First-principles data

Task: estimate the PBEsol on r2SCAN+rVV10 geometries result for BaZrO3 in the perovskite structure with 1 H_i and 1 Zr-site Y per 8 f.u. (lowest-energy configuration found, zero stress, space group P1, pseudocubic axes with a ≤ b ≤ c) (remark: not checked against measurements).
Answer: avg. H Born effective charge (BEC, aa component) 0.69 e, bb component of the Born effective charge tensor averaged over H sites 0.75 e and mean Z*_cc(H) 0.33 e